Simulation summary

Q: What does PW6B95-D3(BJ)//ωB97X-D3(BJ) give for the gas-phase reaction Mo(N(CH3)2)4 + Si(NH2)4 → Mo(NHSi(NH2)3)(N(CH3)2)3 + HN(CH3)2 (second reactant: a molecular model of an amino group; surface modeled: silicon nitride) (remark: not checked against measurements; the new group bends back onto the metal, which a surface may not allow; a ground state's spin is unsure)?
A: The reaction enthalpy at 298 K is -9.4 kJ/mol.

Task: estimate the harmonic transition-state theory on optB88-vdW//rev-vdW-DF2 result for the dissociation of adsorbed SiH₃N(CH₃)₂ into adsorbed N(CH₃)₂ and SiH₃ on Si-terminated NbSi₂(101̄2) with 16.3 preadsorbed F atoms per nm² (surface cell area 1.53 nm²) (remark: the same calculation in rev-vdW-DF2 missed its lab check on clean surfaces' barriers; the surface itself rearranges; it may split as it lands; the layer has a lower arrangement that the search missed; a structure isn't fully relaxed; the layer rearranges into a higher form than its reference, and a lower one may exist; may include a further rebuilding of the surface; the barrier may be too low, as DFT didn't follow the whole path; may be too fast, as any rise to the separated fragments isn't counted).
Answer: log10 of the forward rate constant in s⁻¹ (200 °C) -12.3, log10 of the forward rate constant in s⁻¹ (300 °C) -8.1 and log10 of the forward rate constant in s⁻¹ (400 °C) -5.0

Task: estimate the r2SCAN meta-GGA result for the potassium interstitial in monoclinic Al₇BN₈ [Cm, No. 8] (chemically ordered alloy) (remark: a lower state may be missing).
Answer: unpaired electrons (charge +1) 0.0

Q: What does r2SCAN meta-GGA give for an O atom (bonded to 1 In, 1 Ga and 1 Zn; 3.19 Å from the defect) at an O vacancy (charge +2; the missing O was bonded to 1 In, 1 Ga and 2 Zn; nearest metals In at 2.2 Å, Zn at 2.3 Å, Ga at 2.5 Å, Zn at 2.6 Å and In at 3.6 Å) in a-In–Ga–Zn–O with cation ratio In:Ga:Zn = 3:2:1 (remark: such values missed their lab check; a learned potential made the glass; includes a lasting rearrangement of the glass; the sign means little, as η is near 1)?
A: The quadrupole coupling C_Q of ¹⁷O is 4.83 MHz and the field-gradient asymmetry η is 0.91.

Task: estimate the LAK on r2SCAN geometries result for an O atom (bonded to 4 In; 2.80 Å from the defect) at an O vacancy holding two H (charge +2; as one H on metal and a hydroxyl; the missing O was bonded to 2 In and 2 Zn; nearest metals Zn at 1.9 Å, In at 2.1 Å, Zn at 2.6 Å, In at 3.0 Å and In at 3.6 Å) in a-In-Zn-O (cation ratio In:Zn = 1:1) (remark: such values missed their lab check; a learned potential made the glass).
Answer: quadrupole coupling C_Q of ¹⁷O 1.49 MHz

Q: What does harmonic transition-state theory on RPBE//rev-vdW-DF2 give for the reaction AlCl3* → AlCl2* + Cl* on Al-terminated Al3Ti(110) precovered with 8.6 Br per nm² (1.4 nm² cell) (remark: the layer has a lower arrangement that the search missed; the surface itself rearranges; the layer rearranges into a higher form than its reference, and a lower one may exist; may include a further rebuilding of the surface; only an estimate, as no saddle converged; may be too fast, as any rise to the separated fragments isn't counted)?
A: The log10 of the reaction probability per collision from the gas (300 °C, if the layer doesn't block it) is -17.6.

Q: What does one-shot HSE06 on r2SCAN+rVV10 orbitals and geometries give for a free-standing (110) film of 8 cation layers cut from cubic (fluorite, Fm-3m) CeO2 (with 1 × (3 O replaced by 2 N) on each face per 42 Å² cell) (remark: this method missed its lab check; the k-mesh can miss a band edge)?
A: The ionisation energy (from the bulk band edge, mean of both faces) is 5.37 eV.

Q: What does LAK ΔSCF on r2SCAN geometries give for a metal with a share of the trapped electrons at an O vacancy holding one H (charge -1; with two electrons trapped on metals) in a-In–Ga–Zn–O with cation ratio In:Ga:Zn = 1:1:2 (remark: not checked against measurements; a learned potential made the glass; without the cell's charged background, about 0.2 eV higher per unit of positive charge; most sites may ionize in a larger cell; some sites include a lasting rearrangement of the glass; most sites are probably less stable than at charge +1)?
A: The core-level Zn 2p binding-energy shift (relative to its element's mean in the defect-free film, mean over 14 sites where that is Zn) is -0.07 eV, the core-level Zn 2p binding-energy shift (relative to its element's mean in the defect-free film, lowest of 14 sites where that is Zn) is -0.48 eV and the core-level Zn 2p binding-energy shift (relative to its element's mean in the defect-free film, highest of 14 sites where that is Zn) is 0.61 eV.

Q: What does TASK give for an O vacancy with 2 N in place of 2 O beside it near the interface of amorphous HfO2 on monolayer WSe2 (z = 2.0 Å into amorphous HfO₂, with z = 0 at interface 1) (remark: one site in one model; shallow levels aren't counted; the defect moves or rebonds away from this site; a nearby site is lower; a lower state of another sort isn't counted; includes a wider rearrangement of the stack)?
A: The stable charge with the Fermi level at the VBM of monolayer WSe2 is 1 e and the stable charge with the Fermi level at the CBM of monolayer WSe2 is 0.00 e.

Q: What does LAK on r2SCAN geometries give for an O atom (bonded to 2 In and 2 Zn at 1.94 to 2.47 Å) in amorphous In-Ga-Zn oxide (In:Ga:Zn = 2:1:3) (defect-free, quenched sample 6) (remark: such values missed their lab check; a learned potential made the glass)?
A: The quadrupole coupling C_Q of ¹⁷O is -2.73 MHz.

Q: What does PBE0-D3(BJ)/SMD//B3LYP-D4 give for the aqueous cleavage of the Ge-Ge bond of Ge(OH)2-Ge on an edge of a ten-atom cage cut from germanium and capped with H, as on a (100) face (a cluster model of germanium) by OH⁻ (plus 3 explicit H2O, etchant conc. 1 M, proceeding associatively) (remark: this method missed its lab check)?
A: The Gibbs energy of the reactant complex relative to the separated reactants (25 °C) is 1.0 kJ/mol, the Gibbs energy of the first transition state relative to the separated reactants (Ge-O forms, 25 °C) is 41.7 kJ/mol, the Gibbs energy of the first intermediate relative to the separated reactants (adduct, 25 °C) is 38.0 kJ/mol, the Gibbs energy of the second transition state relative to the separated reactants (Ge-Ge breaks, 25 °C) is 57.9 kJ/mol, the Gibbs energy of the second intermediate relative to the separated reactants (with the bond broken and a new group on the center, 25 °C) is 31.9 kJ/mol and the Gibbs energy of the third transition state relative to the separated reactants (H transfer, 25 °C) is 74.1 kJ/mol.

Task: estimate the r2SCAN+rVV10 result for a bilayer of GaSe-type Ga2SeTe (Te-Ga-Ga-Se from the bottom) on SnSe2 sliding from AbC AbbA to AbC BccB stacking (site order bottom to top, uppercase = anion, coherently strained layers) (remark: not checked against measurements).
Answer: lattice constant 3.866 Å, biaxial strain of the SnSe2 layer 1.31 %, biaxial strain of the GaSe-type Ga2SeTe (Te-Ga-Ga-Se from the bottom) layer -1.25 % and magnitude of the electrostatic potential step across a lone GaSe-type Ga2SeTe layer on this lattice 0.339 V